formula	space group	system	functional	remark	result
Mn₃Ga₂O₈	C2/m	calculated at 600 K	r²SCAN+U	-	a-axis lattice thermal conductivity of a single 100 nm grain 3.4 W/(m·K); κL along b in a single 100 nm grain 6.0 W/(m·K); intragranular κ_lat along the c axis (grain size 100 nm) 3.2 W/(m·K)
NbSeCl₃	P2/c	mobile electrons	HSE06 + SOC	-	absolute Seebeck coefficient S(T = 900 K) at doping level N = 1e+18 cm⁻³ -720 uV/K; absolute Seebeck coefficient S(T = 900 K) at doping level N = 1e+19 cm⁻³ -522 uV/K; absolute Seebeck coefficient S(T = 900 K) at doping level N = 1e+20 cm⁻³ -324 uV/K; absolute Seebeck coefficient S(T = 900 K) at doping level N = 1e+21 cm⁻³ -131 uV/K
ordered Hg₀.₂₅Zn₀.₇₅S	P4̄3m	mobile electrons	HSE06 + SOC	-	absolute Seebeck coefficient S(T = 300 K) at doping level N = 1e+18 cm⁻³ -274 uV/K; absolute Seebeck coefficient S(T = 300 K) at doping level N = 1e+19 cm⁻³ -107 uV/K; absolute Seebeck coefficient S(T = 300 K) at doping level N = 1e+20 cm⁻³ -28 uV/K
Ba₂EuNbO₆	C2/c	-	r2SCAN	-	single-axis rms displacement u_rms (Ba, 0 K) 0.039 Å; single-axis rms displacement u_rms (Eu, 0 K) 0.030 Å; single-axis rms displacement u_rms (Nb, 0 K) 0.031 Å; single-axis rms displacement u_rms (O, 0 K) 0.066 Å
BaAg2SiSe2S2	C2	-	r²SCAN and r²SCAN+rVV10	signs depend on the cell's orientation	EO coefficient r43 -4.85 pm/V; EO coefficient r12 1.86 pm/V; EO coefficient r61 1.74 pm/V; EO coefficient r32 -1.69 pm/V; EO coefficient r41 -1.54 pm/V; EO coefficient r63 -1.20 pm/V
Na6MnS4	P63mc	-	r²SCAN and HSE06	-	single-crystal elastic constant C11 55.6 GPa; single-crystal elastic constant C12 29.7 GPa; single-crystal elastic constant C13 19.5 GPa; single-crystal elastic constant C33 52.2 GPa; single-crystal elastic constant C44 14.5 GPa
LiMnAs	P4/nmm	-	r2SCAN	-	F_vib(50 K) 38 meV per atom; F_vib(100 K) 36 meV per atom; F_vib(200 K) 21 meV per atom; F_vib(298 K) -4 meV per atom; F_vib(600 K) -123 meV per atom; F_vib(1000 K) -338 meV per atom
CuAl₅Te₈	C2	-	r²SCAN+rVV10	-	isochoric specific heat capacity (298 K) 0.266 kJ/(kg K)
BaInGeF	P4/nmm	-	HSE06 + SOC	-	intrinsic charge-carrier density (ni, 300 K) 1.6e+20 per cm³; intrinsic charge-carrier density (ni, 600 K) 2.3e+20 per cm³; intrinsic charge-carrier density (ni, 900 K) 3e+20 per cm³
BaBAsS₄	Pnma	-	r²SCAN+rVV10	-	volume 24.6 A^3/atom
Ag₂GaAlO₄	I4̄	-	r2SCAN	signs depend on the cell's orientation	bare electronic contribution to r63 5.42 pm/V; bare electronic contribution to r41 5.64 pm/V; bare electronic contribution to r13 0.33 pm/V; bare electronic contribution to r51 0.34 pm/V
Sr₂SiS₄	P2₁/m	p-type conduction	HSE06 + SOC	-	absolute Seebeck coefficient S(T = 900 K) at doping level N = 1e+18 cm⁻³ 730 uV/K; absolute Seebeck coefficient S(T = 900 K) at doping level N = 1e+19 cm⁻³ 532 uV/K; absolute Seebeck coefficient S(T = 900 K) at doping level N = 1e+20 cm⁻³ 335 uV/K; absolute Seebeck coefficient S(T = 900 K) at doping level N = 1e+21 cm⁻³ 153 uV/K
Ag2CrF8	P-1	-	r2SCAN	-	volume 12.7 A^3/atom
TiS	P6̄m2	-	r2SCAN	-	F_vib(50 K) 54 meV per atom; F_vib(100 K) 53 meV per atom; F_vib(200 K) 45 meV per atom; F_vib(298 K) 29 meV per atom; F_vib(600 K) -61 meV per atom; F_vib(1000 K) -237 meV per atom
BiCu₃Se₄	I4̄2m	-	r2SCAN	-	calculated band gap 0.00 eV
Zn₂Ge₃O₈	P4₃32	calculated at 300 K	r2SCAN	-	lattice component of thermal conductivity (κl) 11 W/(m·K); isotope-pure lattice thermal conductivity (LTC) 11 W/(m·K); phonon thermal conductivity for a grain size of 100 nm 4.4 W/(m·K); lattice contribution to the thermal diffusivity 3.9 mm²/s; CV 2.79 MJ/(m³ K); anharmonic linewidth/frequency (heat-capacity-weighted, %) 1.4
Cd₃SiO₅	P4/nmm	p-type conduction	HSE06 + SOC	-	absolute Seebeck coefficient S(T = 600 K) at doping level N = 1e+18 cm⁻³ 783 uV/K; absolute Seebeck coefficient S(T = 600 K) at doping level N = 1e+19 cm⁻³ 585 uV/K; absolute Seebeck coefficient S(T = 600 K) at doping level N = 1e+20 cm⁻³ 389 uV/K; absolute Seebeck coefficient S(T = 600 K) at doping level N = 1e+21 cm⁻³ 204 uV/K
CaYAl₃O₇	P2₁	-	r2SCAN	signs depend on the cell's orientation	EO coefficient r63 -0.76 pm/V; EO coefficient r32 -0.66 pm/V; EO coefficient r52 -0.56 pm/V; EO coefficient r22 -0.36 pm/V; EO coefficient r41 -0.19 pm/V; EO coefficient r43 0.15 pm/V
Ca₃TeS₂	P3̄m1	-	HSE06 + SOC	-	intrinsic charge-carrier density (ni, 900 K) 1.5e+15 per cm³
Cd₂SnSiP₄	I4̄	calculated at 600 K	r2SCAN	-	cubic-to-harmonic force ratio in percent at classical thermal displacements 24; percentage contribution of four-phonon processes to the scattering of heat-carrying phonons 21; coherence contribution to lattice thermal conductivity in percent 2
Cu2Al2TeS3	C2	-	r2SCAN	signs depend on the cell's orientation	piezoelectric charge constant (d14) -0.3 pC/N; piezoelectric charge constant (d16) 1.3 pC/N; piezoelectric charge constant (d21) 1.5 pC/N; piezoelectric charge constant (d22) -0.9 pC/N; piezoelectric charge constant (d23) -0.9 pC/N; piezoelectric charge constant (d25) 0.0 pC/N
B2 HfRu	Pm-3m	holes	r²SCAN + SOC	The undoped crystal's own electrons and holes change the coefficient by 10 μV/K or more up to 10²¹ per cm³ at 300 K, up to 10²¹ at 600 K and up to 10²¹ at 900 K, and the second set's often at heavier doping and lower temperature too. Those values hang on the overlap, and on giving electrons and holes the same relaxation time	absolute Seebeck coefficient S(T = 300 K) at doping level N = 1e+18 cm⁻³ 5 uV/K; absolute Seebeck coefficient S(T = 300 K) at doping level N = 1e+19 cm⁻³ 5 uV/K; absolute Seebeck coefficient S(T = 300 K) at doping level N = 1e+20 cm⁻³ 5 uV/K; absolute Seebeck coefficient S(T = 300 K) at doping level N = 1e+21 cm⁻³ 5 uV/K
skutterudite ThOs₄As₁₂	-	-	HSE06 + SOC	-	intrinsic thermopower at 600 K with a scattering rate proportional to the density of states 538 uV/K; intrinsic thermopower at 900 K with a scattering rate proportional to the density of states 360 uV/K
monoclinic RbH₂PO₄	P2₁/m	p-type conduction	HSE06 + SOC	The holes are so heavy that they may hop rather than move in bands, which the calculation assumes	maximum PF/τ at 300 K 8.3 ×10¹⁰ W/(m K² s); maximum PF/τ at 600 K 13 ×10¹⁰ W/(m K² s); maximum PF/τ at 900 K 14 ×10¹⁰ W/(m K² s)
ZnSnAs₂	P4̄m2	calculated at 600 K	r²SCAN+rVV10	-	phononic part of the thermal conductivity for heat flow along the crystallographic a axis 9.8 W/(m·K); lattice thermal conductivity along the b axis 9.8 W/(m·K); c-axis lattice thermal conductivity 8.4 W/(m·K)
Zr₅Sn₃N	P6₃/mcm	-	r2SCAN	-	RMS Fermi speed 0.30 ×10⁶ m/s; electron–phonon coupling-weighted log-average phonon energy ħω_log 16 meV; λ-weighted rms phonon frequency √⟨ω²⟩ 21 meV; λ⟨(ħω)²⟩ 200 meV²; energy below which phonons contribute 50% of the EPC constant λ 14 meV; highest phonon energy ħω_max 63 meV
AgCu₂PS₄	I4̄2m	-	r2SCAN	-	centre wavenumber of the strongest Raman band 381 cm⁻¹; area fraction of the most intense Raman line in per cent 46; scattering efficiency of the most intense Raman band 11000 ×10⁻⁹ per cm per sr; Raman scattering efficiency dS/dΩ summed over all modes 24000 ×10⁻⁹ per cm per sr; average ion-clamped dielectric constant 8.01
CuRhSnS4	Imma	-	r2SCAN	-	E_form -0.59 eV/atom
NH₄VO₂(SO₄)·3H₂O	P2₁	p-type conduction	r²SCAN + SOC	The holes are so heavy that they may hop rather than move in bands, which the calculation assumes	absolute Seebeck coefficient S(T = 300 K) at doping level N = 1e+18 cm⁻³ 797 uV/K; absolute Seebeck coefficient S(T = 300 K) at doping level N = 1e+19 cm⁻³ 599 uV/K; absolute Seebeck coefficient S(T = 300 K) at doping level N = 1e+20 cm⁻³ 400 uV/K; absolute Seebeck coefficient S(T = 300 K) at doping level N = 1e+21 cm⁻³ 196 uV/K
KFeSe₂	C2/c	-	r²SCAN+rVV10	-	hull distance 0.0 meV per atom; cohesive energy of the solid 3.72 eV/atom; ρ_calc 3.88 g/cm^3
Mg₂Ni₃O₈	C2/m	-	r²SCAN+U	-	ε∞ 7.48; ε0 − ε∞ 4.15; index of refraction (n) 2.73; birefringence δ 0.611; reflectance R (hν < Eg) 0.216; electronic polarizability 20.4 Å³ per formula unit
AgGaGeSe₄	I4̄	calculated at 600 K	r²SCAN+rVV10	-	median heat-carrier MFP 29 nm; median vg of heat-carrying phonons 1.8 km/s; median τ of heat-carrying phonons 16 ps